DFT results

We ran r²SCAN on hexagonal Al2LaPt3 (P6/mmm) and found that its unit-cell edge length a is 5.638 Å, its unit-cell edge length c is 3.955 Å, its density is 11.87 g/cc, its average nearest-neighbor distance ⟨dNN⟩ is 2.677 Å and its average bond length from Pt to its 8 closest atoms is 2.690 Å.